First-principles data

PBEsol ΔSCF on r2SCAN+rVV10 geometries run on clean TiN(100), surface Ti atom (bonded to 5 N, and to O of the adsorbate; 0.2 Å above the adsorbate-free surface's top heavy atom) beside the adsorbed product of the step H2O → OH* + H* (H2O dissociates at a bond to H), adsorbate coverage of 0.86 per nm² (remark: its lab check passed, but had no case like this; the product may have lower forms) finished: binding energy offset of the titanium 2p3/2 photoemission peak from the substrate's own peak = 0.74 eV
PBEsol ΔSCF on r2SCAN+rVV10 geometries run on bare rutile TiO2(110), surface Ti atom (bonded to 5 O, and to O of the adsorbate; 1.2 Å below the adsorbate-free surface's top heavy atom; one of 2 alike) beside reacted acetylacetone (enol) (split into C5H7O2 (on Ti) and H (on O)), coverage 0.87 per nm² (remark: other products may be lower; less sure, as electrons probably drifted into a level that the hole pulls down; less sure for a transition metal in a compound) finished: binding energy offset of the titanium 2p3/2 photoemission peak from the substrate's own peak = 0.17 eV